Calculations on the reaction Ru(C6H6)(chd)(g) + 1/2 O2(g) → Ru(s) + 2 C6H6(g) + H2O(g) (chd: 1,3-cyclohexadiene) with ωB97M-V with measured sublimation enthalpies (remark: this method missed its lab check) yield a reaction enthalpy at 298 K of -3.92 eV.
With PBEsol ΔSCF on HSE06 geometries, we obtain for a Si atom (bonded to 4 O at 1.60 to 1.66 Å; 2.4 Å into the amorphous SiO2 from the SiO2/Al2O3 interface nearest the channel's upper face) in a stack of Al2O3/SiO2 on Si(001) (remark: atoms' shifts narrowly missed their lab check; one small model of the interface; the frozen core made Si's shifts 12% too large in test molecules; includes this model's interface dipole) a core-level Si 2p binding-energy shift (relative to the mean line inside the Si) of 3.30 eV, an initial-state part of the Si 2p shift (relative to the mean line inside the Si) of 1.28 eV and a final-state (screening) part of the Si 2p shift (relative to the mean line inside the Si) of 2.02 eV.
With GGA-PBEsol, we obtain for rock salt GaN with Hf on 12.5% of the cation sites and compensating vacancies on 4.17% of the cation sites (stress-free, one quasi-random Ga40Hf6N48 cell) (remark: the same calculation in HSE06 missed its lab check) a calculated band gap (counting any defect levels) of 1.54 eV.
Calculations on Zr-substituted perovskite SrTiO$_3$ (1 Zr on Ti sites per 4 formula units) ((001) film at +3% biaxial strain, space group P1, pseudocubic axes a ≤ b) with GGA-PBEsol (remark: not checked against measurements; for one orientation of the dopants; omits the quantum motion that keeps real SrTiO3 non-polar; includes local shifts around the defects) yield a mean polar displacement of Ti along a of 0.149 Å, a mean polar displacement of Ti along b of 0.153 Å and a mean polar displacement of Ti along c of 0.021 Å.